First-principles data

When Ta substituting for Co in D019 MoCo3 in P63/mmc (1 in 18) is calculated with rMS-RPBEl (remark: doubtful), the net spin magnetic moment per cell is 9.421 Bohr magnetons.
We ran HSE06 on a neutral oxygen-site vacancy (V_O) (next to 1 Cu and 3 Ga) in cubic CuGa5O8 in #216 (28-atom simulation cell) and found that its net spin magnetic moment per cell is 0.000 Bohr magnetons and its maximum site-projected spin moment is 0.000 Bohr magnetons.
When a neutral manganese-site vacancy (V_Mn) in tetragonal Al2Au4Mn in #139 (28-atom simulation cell) is calculated with r²SCAN (remark: doubtful), the net spin magnetic moment per cell is 4.362 Bohr magnetons.
When a phosphorus substitutional on sulfur (P_S) (site 2 of 2) in a sheet of ordered InSe0.75S0.25 (sublattice concentration 1/4) is calculated with r2SCAN+D3(BJ)-ATM, the net spin magnetic moment per cell is 1 Bohr magnetons and the maximum site-projected spin moment is 0.369 Bohr magnetons.
When V substituting for Mn in MnPtNi2N in P4/mmm (1 in 8) is calculated with HISS, the net spin magnetic moment per cell is 5.776 Bohr magnetons and the maximum site-projected spin moment is 3.765 Bohr magnetons.
When a zirconium substitutional on lanthanum (Zr_La) in monoclinic AlBaLaS4 in #11 (sublattice concentration 1/4) is calculated with r²SCAN, the net spin magnetic moment per cell is 1 Bohr magnetons and the maximum site-projected spin moment is 0.538 Bohr magnetons.
When a germanium substitutional on ruthenium (Ge_Ru) in rhombohedral Ba2LaO6Ru in #148 (sublattice concentration 1/4) is calculated with r2SCAN+rVV10 (remark: not the ground state), the net spin magnetic moment per cell is 8 Bohr magnetons and the maximum site-projected spin moment is 1.612 Bohr magnetons.
We ran TASK on neutral fluorine at an interstitial site (F_i) in triclinic CuH2O5Se in #2 (36-atom simulation cell) and found that its net spin magnetic moment per cell is 3 Bohr magnetons and its maximum site-projected spin moment is 0.768 Bohr magnetons.
We ran r²SCAN on a niobium substitutional on tungsten (Nb_W) (next to 6 Te) in trigonal ordered WS0.5Te1.5 in #164 (25% Nb-doped) and found that its net spin magnetic moment per cell is 0.961 Bohr magnetons and its maximum site-projected spin moment is 0.507 Bohr magnetons.
When a neutral lutetium-site vacancy (V_Lu) (site 1 of 4) in rhombohedral Ca3Lu4O9 in #146 (32-atom simulation cell) is calculated with r²SCAN, the net spin magnetic moment per cell is 3 Bohr magnetons and the maximum site-projected spin moment is 0.475 Bohr magnetons.
When an aluminum substitutional on lead (Al_Pb) in monoclinic GeI4Pb in #12 (16.7% Al-doped) is calculated with rVV10, the net spin magnetic moment per cell is 1 Bohr magnetons and the maximum site-projected spin moment is 0.388 Bohr magnetons.
When a neutral francium-site vacancy (V_Fr) in hexagonal Br3FrNi in #194 (30-atom simulation cell) is calculated with EV93, the net spin magnetic moment per cell is 11 Bohr magnetons and the maximum site-projected spin moment is 1.339 Bohr magnetons.